Calculated properties

| Formula | Symmetry | Theory | Result |
|---|---|---|---|
| B1 HfC | - | PW91 | DOS near EF (about ±0.4 eV) 0.148 states/eV per atom; direction-averaged Drude plasma frequency 3.513 eV; direction-averaged ρλ 27.64 10⁻¹⁶ Ω m² |
| YTl | R-3m | LDA | DOS near EF (about ±0.4 eV) 0.659 states/eV per atom |